Simulation summary

## amorphous ternary oxide containing indium and gallium in a mole ratio of 2 to 1, O atom (bonded to 2 In and 1 Ga at 1.86 to 2.21 Å), no defects, quench #5
r2SCAN with semicore states results
remark: such values missed their lab check; a learned potential made the glass; the sign means little, as η is near 1
¹⁷O quadrupolar coupling constant C_Q: 5.34 MHz

## 3-atom Zn cluster on the bare TiC(100) surface, lowest-energy 2D structure, lying flat
r2SCAN+rVV10 results
minimum intra-cluster Zn-Zn bond length: 2.42 Å
shortest bond length to surface C: 2.04 Å
cluster net charge from Bader analysis: 0.66 e
ms of the cluster (Hirshfeld, net): 0.0 μB
adhesion energy relative to the free cluster frozen in its supported geometry (positive = bound): 3.62 eV

## the reaction Al(N(CH3)2)* + H* → Al* + HN(CH3)2* on Al-terminated Ni2Al3(10-11)
r2SCAN+rVV10//rev-vdW-DF2 results
remark: the same calculation in rev-vdW-DF2 missed its lab check; the saddle is only one stage's, and another may be higher; DFT didn't follow the whole path
transition-state energy relative to the separately adsorbed reactants: 1.69 eV

## bare W(110), band of the C-O stretch of O bonded to C and two W (one mode per cell) at the reacting site after the step Ru(dmbd)(CO)3 → Ru(dmbd)(CO)2* + CO* (dmbd = 2,3-dimethylbutadiene), 1.1 nm² cell
rev-vdW-DF2 results
remark: the product may have lower forms
mean internuclear distance r of the bonds taking part in the stretch: 1.377 Å

## sapphire (Al2O3), copper–calcium complex (Cu_i–Ca_Al), charge -1, spin 1/2, about C3 symmetry, nucleus: O with 4 Al at 1.85 to 1.99 Å, 3.45 Å from the atom with the most spin, mean of 3 alike
r2SCAN on HSE06 geometries results
remark: this charge is never the stable one
nuclear quadrupole coupling constant of ¹⁷O: 2.51 MHz
atomic spin population (Voronoi partitioning): 0.004 electrons

## ordered Hf0.5Zr0.5O2 in Pc, no. 7, titanium–nitrogen complex (Ti_Hf–N_O), polar orthorhombic phase, alternating Hf/Zr (001) layers, charge state 0, S = 1/2, O site coordinated by 2 Hf and 1 Zr (average distance 2.11 Å), approximately C1 symmetry
DD-PBE0 on HSE06 geometries results
remark: this charge is never the stable one
net unpaired spin on all hafnium atoms combined: 0.00 electrons
net unpaired spin on all nitrogen atoms combined: 0.83 electrons
net unpaired spin on all oxygen atoms combined: 0.19 electrons
net unpaired spin on all titanium atoms combined: -0.02 electrons
net unpaired spin on all zirconium atoms combined: -0.01 electrons

## gaseous PMe2(NEtMe), name: (ethylmethylamino)dimethylphosphine
binary-encounter-Bethe (BEB) theory on Hartree-Fock orbitals with an ωB97M-V threshold results
remark: not checked against measurements
total electron-impact ionization cross section at 10 eV: 0.574 Å²
total electron-impact ionization cross section at 12 eV: 1.36 Å²
total electron-impact ionization cross section at 15 eV: 2.89 Å²
total electron-impact ionization cross section at 20 eV: 7.16 Å²
total electron-impact ionization cross section at 30 eV: 13.5 Å²
total electron-impact ionization cross section at 50 eV: 18.8 Å²

## H–Ge(100)(2×1) with one Ge–H bond per dimer atom, Sn atom (in C6H18N3Sn; bonded to 3 N, and to Ge of the surface) of the adsorbed product of the step Ge-H* + Sn(NMe2)4 → Ge-Sn(NMe2)3* + HNMe2, adsorbate coverage of 0.78 per nm²
r2SCAN ΔSCF on r2SCAN+rVV10 geometries results
remark: its lab check passed, but had no case like this; its calibration, in a metal, may not carry over; the product may have lower forms
Sn 3d5/2 binding energy (referenced to the vacuum level of the adsorbate-free surface, calibrated to one measured line): 490.13 eV

## tetragonal ordered In0.5Al0.5P in P-4m2, no. 115, iodine-on-phosphorus substitution (I_P), Δμi = 0 for all elements, relative to the elemental phases
rev-vdW-DF2 with HSE06 band edges results
remark: not checked against measurements
defect formation energy with EF halfway between the VBM and CBM: 1.88 eV
favoured charge state with the Fermi energy at the middle of the band gap: 2 e

## hydroxylated monoclinic HfO2(-111), with 2.3 terminal OH and 2.3 bridging OH per nm², surface Hf atom (bonded to 6 O, and to I of the adsorbate; 1.9 Å below the adsorbate-free surface's top heavy atom) beside intact adsorbed HI, coverage 0.76 per nm²
HSE06 ΔSCF on r2SCAN+rVV10 geometries results
remark: its lab check passed, but had no case like this; its calibration, in a metal, may not carry over; at best metastable, as a reacted form is lower; less sure for a transition metal in a compound
Hf 4f7/2 binding energy (referenced to the vacuum level of the adsorbate-free surface, calibrated to one measured line): 21.47 eV

## O-deficient site (V_O) with added H close to the a-ZrO2/a-SiO2 interface, 1.2 Å from interface 1 on the amorphous ZrO2 side
HSE results
remark: one site in one model; the passivant doesn't stay bonded at the defect; includes a wider rearrangement of the stack; an unsure charge correction; its depth differs with its charge; this method missed its lab check
ε(+3/+1) − E_VBM, a-ZrO2: 3.75 eV

## t-phase Hf0.25Zr0.75O2 (space group P42/nmc) with 3.12 cation% Ti, relaxed lattice parameters and positions (zero stress), one Zr24Hf7TiO64 SQS, no configurational averaging
r2SCAN+rVV10 results
cell volume per cation: 33.36 Å3

## orthorhombic SiTi in Pnma, no. 62, vacancy-mediated iridium diffusion, on the Si site, paired with a V_Si, axes b < c < a
r²SCAN results
remark: not checked against measurements
binding energy of the solute–vacancy pair (positive values mean binding): 0.46 eV

## interstitial O near the interface of amorphous Al2O3 on amorphous InGaZn4O7, 0.3 Å into the amorphous Al2O3 from interface 2, bonded to 3 Al at charge 0, bonded to 3 Al at charge -2
HSE results
remark: one site in one model; a metastable level; the defect moves or rebonds away from this site; not converged with the cell's size; this method missed its lab check
ε(-1/-2) − E_VBM, a-Al2O3: 1.38 eV
conduction band minimum of amorphous Al2O3 minus the (-1/-2) charge transition level: 4.05 eV

## the aqueous cleavage of the Si-N bond of Si(OH)F2-NHSiH3 (a cluster model of silicon nitride) by H3PO4, 3 further explicit waters, etchant at 1 mol/L, associative path
LC-ωPBE-D3(BJ)/SMD//B3LYP-D4 results
remark: this method missed its lab check; ωB97M-V's Si-N barriers are far below those from measured etch rates
largest free energy barrier at 25 °C measured from the reactants or any preceding minimum: 32.4 kJ/mol
per-bond log10 TST rate (rate in s⁻¹) for 1 M etchant at T = 25 °C: 7.1

## m-O2Zr, nickel-on-zirconium substitution (Ni_Zr), q = 0, S = 1, approximate C1 symmetry
r2SCAN on HSE06 geometries results
remark: a lower, rearranged state exists
net unpaired spin on all nickel atoms combined: 0.97 electrons
net unpaired spin on all oxygen atoms combined: 1.05 electrons
net unpaired spin on all zirconium atoms combined: -0.02 electrons